Task: estimate the ωB97X-D3(BJ) result for gaseous LaCl2(OtBu) (name: (tert-butoxo)dichlorolanthanum).
Answer: charge on the La atom from Hirshfeld population analysis (HPA) 0.97 e, Hirshfeld net atomic charge on each chlorine -0.36 e and total Hirshfeld charge of the OC(CH₃)₃ fragment -0.25 e